Simulation summary

formula & symmetry & system & method & remark & result \\
\hline
VTeSe & P2/m, No. 10 & - & rVV10 & - & DOS near EF (about ±0.4 eV) 0.770 states/eV per atom; spin polarization near the Fermi level 28.95 %; largest atomic spin magnetic moment 1.191 μB \\
ordered Cd0.5Zn0.5S0.5Se0.5 & P3m1, No. 156 & under biaxial strain of -1.6% in the (0001) plane & HSE06 & without LO-TO splitting & highest Γ-point phonon frequency 334 cm-1 \\
ordered Sn0.1Ge0.3Si0.6 & I-4m2, No. 119 & - & optB88-vdW & - & lowest optical phonon frequency at Γ (imaginary shown as negative) 63.45 cm-1 \\
Cd3SnSe4 & I-42m & - & r2SCAN & without LO-TO splitting & highest Γ-point phonon frequency 174 cm-1 \\